DFT results

Within r²SCAN, W5Mo [Cmmm] is found to have a W 5d electron count per atom (filled states) of 4.9, a mean energy of the filled tungsten 5d states measured from the Fermi level of -3.22 eV, a Mo 4d electron count per atom (filled states) of 5.2 and a mean energy of the filled molybdenum 4d states measured from the Fermi level of -3.12 eV.
Within r²SCAN, EuCu2Sn2 [C2/m] is found to have a Eu 5d electron count per atom (filled states) of 1.7, a mean energy of the filled europium 5d states measured from the Fermi level of -2.93 eV, a Eu 4f electron count per atom (filled states) of 6.8, a mean energy of the filled europium 4f states measured from the Fermi level of -0.32 eV, a Cu 3d electron count per atom (filled states) of 9.7 and a mean energy of the filled copper 3d states measured from the Fermi level of -3.21 eV.
Ni3Fe2Ti(PO4)6 [R3] was studied in r²SCAN+U, where its P 3p electron count per atom (filled states) equals 1.0, its DOS-weighted average of E − E_VBM over occupied P 3p states equals -5.48 eV, its O 2p electron count per atom (filled states) equals 5.0 and its DOS-weighted average of E − E_VBM over occupied O 2p states equals -3.37 eV.
AuSbTe [P2_1/c, No. 14] was studied in r²SCAN+rVV10, where its Au 5d electron count per atom (filled states) equals 9.6, its mean energy of the filled gold 5d states measured from the Fermi level equals -4.79 eV, its Sb 5s electron count per atom (filled states) equals 1.8, its mean energy of the filled antimony 5s states measured from the Fermi level equals -9.27 eV, its Sb 5p electron count per atom (filled states) equals 3.1 and its mean energy of the filled antimony 5p states measured from the Fermi level equals -3.40 eV.
PaAc2Cs2S6 [C2/m, No. 12] was studied in r²SCAN+rVV10, where its Pa 5f electron count per atom (filled states) equals 1.8, its DOS-weighted average of E − E_VBM over occupied Pa 5f states equals -1.23 eV, its S 3p electron count per atom (filled states) equals 4.7 and its DOS-weighted average of E − E_VBM over occupied S 3p states equals -3.26 eV.
C13H10O4S2 [P2_1/m, No. 11] was studied in r²SCAN+rVV10, where its C 2p electron count per atom (filled states) equals 2.7, its DOS-weighted average of E − E_VBM over occupied C 2p states equals -5.01 eV, its H 1s electron count per atom (filled states) equals 0.7, its DOS-weighted average of E − E_VBM over occupied H 1s states equals -5.57 eV, its O 2p electron count per atom (filled states) equals 4.6 and its DOS-weighted average of E − E_VBM over occupied O 2p states equals -3.94 eV.
C7H6CuIN4 [C2, No. 5] was studied in r²SCAN+rVV10, where its Cu 3d electron count per atom (filled states) equals 9.8, its DOS-weighted average of E − E_VBM over occupied Cu 3d states equals -0.89 eV, its C 2p electron count per atom (filled states) equals 2.3, its DOS-weighted average of E − E_VBM over occupied C 2p states equals -6.45 eV, its N 2p electron count per atom (filled states) equals 2.9 and its DOS-weighted average of E − E_VBM over occupied N 2p states equals -5.83 eV.
ScNa3F7 [Cm, No. 8] was studied in r²SCAN, where its Sc 3d electron count per atom (filled states) equals 1.0, its mean energy of the filled scandium 3d states measured from the Fermi level equals -2.68 eV, its F 2p electron count per atom (filled states) equals 5.6 and its mean energy of the filled fluorine 2p states measured from the Fermi level equals -1.98 eV.
CsH2TeCl8 [P-1] was studied in r²SCAN+rVV10, where its Te 5p electron count per atom (filled states) equals 2.6, its Cl 3p electron count per atom (filled states) equals 5.4 and its mean energy of the filled chlorine 3p states measured from the Fermi level equals -2.42 eV.
Ti3Ge2 [P4/mbm, No. 127] was studied in r²SCAN, where its Ti 3d electron count per atom (filled states) equals 3.0, its mean energy of the filled titanium 3d states measured from the Fermi level equals -1.48 eV, its Ge 4s electron count per atom (filled states) equals 1.3, its mean energy of the filled germanium 4s states measured from the Fermi level equals -9.24 eV, its Ge 4p electron count per atom (filled states) equals 3.1 and its mean energy of the filled germanium 4p states measured from the Fermi level equals -3.26 eV.
Eu4Cs3Cl12 [Im-3, No. 204] was studied in r²SCAN+rVV10, where its Cs 5p electron count per atom (filled states) equals 6.0, its mean energy of the filled cesium 5p states measured from the Fermi level equals -9.01 eV, its Eu 5d electron count per atom (filled states) equals 1.3, its Eu 4f electron count per atom (filled states) equals 6.7, its mean energy of the filled europium 4f states measured from the Fermi level equals -0.36 eV and its Cl 3p electron count per atom (filled states) equals 5.5.
MgBa2SbO6 [R-3m, No. 166] was studied in r²SCAN, where its O 2p electron count per atom (filled states) equals 5.2 and its mean energy of the filled oxygen 2p states measured from the Fermi level equals -1.69 eV.
Within r²SCAN+U, Rb2KCoF6 [C2/m] is found to have a Rb 4p electron count per atom (filled states) of 6.0, a DOS-weighted average of E − E_VBM over occupied Rb 4p states of -7.82 eV, a K 3p electron count per atom (filled states) of 6.0, a DOS-weighted average of E − E_VBM over occupied K 3p states of -9.99 eV, a Co 3d electron count per atom (filled states) of 6.6 and a DOS-weighted average of E − E_VBM over occupied Co 3d states of -4.16 eV.
C18H30Ag6N4O18S2 [P-1, No. 2] was studied in r²SCAN+rVV10, where its Ag 4d electron count per atom (filled states) equals 9.8, its DOS-weighted average of E − E_VBM over occupied Ag 4d states equals -2.48 eV, its C 2p electron count per atom (filled states) equals 2.5, its DOS-weighted average of E − E_VBM over occupied C 2p states equals -5.87 eV, its O 2p electron count per atom (filled states) equals 4.8 and its DOS-weighted average of E − E_VBM over occupied O 2p states equals -4.55 eV.
PaRb2O4 [I4/mmm, No. 139] was studied in r²SCAN, where its O 2p electron count per atom (filled states) equals 4.7 and its mean energy of the filled oxygen 2p states measured from the Fermi level equals -1.82 eV.
AcHgRb2F8 [P-1, No. 2] was studied in r²SCAN, where its Ac 5f electron count per atom (filled states) equals 0.4, its DOS-weighted average of E − E_VBM over occupied Ac 5f states equals -1.47 eV, its F 2p electron count per atom (filled states) equals 5.6 and its DOS-weighted average of E − E_VBM over occupied F 2p states equals -1.56 eV.
Within r²SCAN+rVV10, C16H10AgF6N4O2Sb [P-1, No. 2] is found to have a C 2p electron count per atom (filled states) of 2.6, a DOS-weighted average of E − E_VBM over occupied C 2p states of -5.05 eV, an O 2p electron count per atom (filled states) of 4.4, a DOS-weighted average of E − E_VBM over occupied O 2p states of -4.42 eV, a N 2p electron count per atom (filled states) of 3.5 and a DOS-weighted average of E − E_VBM over occupied N 2p states of -4.08 eV.
Within r²SCAN, Rb2GeTe3O12 [R-3m] is found to have a Te 5s electron count per atom (filled states) of 0.7, a DOS-weighted average of E − E_VBM over occupied Te 5s states of -10.07 eV, a Te 5p electron count per atom (filled states) of 1.3, a DOS-weighted average of E − E_VBM over occupied Te 5p states of -5.92 eV, an O 2p electron count per atom (filled states) of 5.0 and a DOS-weighted average of E − E_VBM over occupied O 2p states of -2.53 eV.
Within r²SCAN+U+rVV10, SnMnLi2Br6 [R3, No. 146] is found to have a Mn 3d electron count per atom (filled states) of 5.2, a DOS-weighted average of E − E_VBM over occupied Mn 3d states of -3.78 eV, a Sn 5s electron count per atom (filled states) of 2.0, a DOS-weighted average of E − E_VBM over occupied Sn 5s states of -4.96 eV, a Sn 5p electron count per atom (filled states) of 1.4 and a Br 4p electron count per atom (filled states) of 5.6.
Within r²SCAN+rVV10, C2F4 [P21/c] is found to have a C 2p electron count per atom (filled states) of 1.8, a DOS-weighted average of E − E_VBM over occupied C 2p states of -6.14 eV, a F 2p electron count per atom (filled states) of 5.2 and a DOS-weighted average of E − E_VBM over occupied F 2p states of -6.73 eV.
Within r²SCAN, Lu3FrF10 [P3m1, No. 156] is found to have a Lu 5d electron count per atom (filled states) of 1.0, a DOS-weighted average of E − E_VBM over occupied Lu 5d states of -2.90 eV, a Lu 4f electron count per atom (filled states) of 14, a DOS-weighted average of E − E_VBM over occupied Lu 4f states of -0.43 eV, a F 2p electron count per atom (filled states) of 5.6 and a DOS-weighted average of E − E_VBM over occupied F 2p states of -2.15 eV.
Within r²SCAN+rVV10, TaAuK2Se4 [Fddd, No. 70] is found to have a K 3p electron count per atom (filled states) of 6.0, a DOS-weighted average of E − E_VBM over occupied K 3p states of -13.77 eV, an Au 5d electron count per atom (filled states) of 9.6, a DOS-weighted average of E − E_VBM over occupied Au 5d states of -3.64 eV, a Ta 5d electron count per atom (filled states) of 3.8 and a Se 4p electron count per atom (filled states) of 4.7.
ReGd2C2 [Pnma, No. 62] was studied in r²SCAN, where its Gd 5d electron count per atom (filled states) equals 2.0, its Gd 4f electron count per atom (filled states) equals 7.0, its mean energy of the filled gadolinium 4f states measured from the Fermi level equals -4.85 eV, its Re 5d electron count per atom (filled states) equals 5.7, its mean energy of the filled rhenium 5d states measured from the Fermi level equals -3.25 eV and its C 2p electron count per atom (filled states) equals 3.2.
Within r²SCAN, AcB3H12 [Fm-3c, No. 226] is found to have a H 1s electron count per atom (filled states) of 0.9 and a DOS-weighted average of E − E_VBM over occupied H 1s states of -1.80 eV.
Within r²SCAN, Al6Cu6Mg [Immm, No. 71] is found to have a Cu 3d electron count per atom (filled states) of 9.7, a mean energy of the filled copper 3d states measured from the Fermi level of -3.98 eV, an Al 3p electron count per atom (filled states) of 2.6 and a mean energy of the filled aluminum 3p states measured from the Fermi level of -4.04 eV.
Within r²SCAN+rVV10, C18H26N2O20Yb2 [P-1, No. 2] is found to have a N 2p electron count per atom (filled states) of 3.6, a DOS-weighted average of E − E_VBM over occupied N 2p states of -3.69 eV, a H 1s electron count per atom (filled states) of 0.5, a DOS-weighted average of E − E_VBM over occupied H 1s states of -5.90 eV, an Yb 5d electron count per atom (filled states) of 1.1 and a DOS-weighted average of E − E_VBM over occupied Yb 5d states of -3.71 eV.
LaNi10Si2 [P4/nmm] was studied in r²SCAN, where its Si 3p electron count per atom (filled states) equals 3.1 and its mean energy of the filled silicon 3p states measured from the Fermi level equals -4.62 eV.
Within r²SCAN+rVV10, NpH3F9 [Cc, No. 9] is found to have a Np 6d electron count per atom (filled states) of 1.3, a DOS-weighted average of E − E_VBM over occupied Np 6d states of -3.78 eV, a Np 5f electron count per atom (filled states) of 3.4, a DOS-weighted average of E − E_VBM over occupied Np 5f states of -2.11 eV, a H 1s electron count per atom (filled states) of 0.3 and a DOS-weighted average of E − E_VBM over occupied H 1s states of -6.42 eV.
Within r²SCAN, LiN3 [C2/m] is found to have a N 2p electron count per atom (filled states) of 3.3 and a DOS-weighted average of E − E_VBM over occupied N 2p states of -4.63 eV.
Sn2ScKBr8 [P2/m, No. 10] was studied in r²SCAN+rVV10, where its K 3p electron count per atom (filled states) equals 6.0, its DOS-weighted average of E − E_VBM over occupied K 3p states equals -12.51 eV, its Sc 3d electron count per atom (filled states) equals 1.5, its Sn 5s electron count per atom (filled states) equals 2.0, its DOS-weighted average of E − E_VBM over occupied Sn 5s states equals -5.06 eV and its Sn 5p electron count per atom (filled states) equals 1.4.
KTP-type RbSnO5As was studied in r²SCAN, where its As 4s electron count per atom (filled states) equals 0.5, its DOS-weighted average of E − E_VBM over occupied As 4s states equals -8.80 eV, its As 4p electron count per atom (filled states) equals 1.2, its DOS-weighted average of E − E_VBM over occupied As 4p states equals -4.84 eV, its O 2p electron count per atom (filled states) equals 5.0 and its DOS-weighted average of E − E_VBM over occupied O 2p states equals -2.31 eV.
Rh4La2Ge3Si [P-4m2, No. 115] was studied in r²SCAN, where its La 5d electron count per atom (filled states) equals 2.1, its mean energy of the filled lanthanum 5d states measured from the Fermi level equals -2.73 eV, its La 4f electron count per atom (filled states) equals 0.2, its mean energy of the filled lanthanum 4f states measured from the Fermi level equals -1.89 eV, its Rh 4d electron count per atom (filled states) equals 8.3 and its mean energy of the filled rhodium 4d states measured from the Fermi level equals -2.81 eV.